Calculated properties

crystal, space group, case, functional, remark, result
Li₂Cu₂TiS₄ (lithium copper titanium sulfide), "I-42m, tetragonal", "neutral Cu-site vacancy, periodic cell with 36 atoms", vdW-DF-C09, doubtful, total spin magnetic moment of the cell 0.182 μB; highest spin magnetic moment among all atomic sites 0.024 μB
Mg-Pd compound Mg₅Pd, "P4/mmm, tetragonal", "(101) surface plane, 12.4 Å thin film", DFT (r2SCAN), -, surface energy σ 0.93 J m-2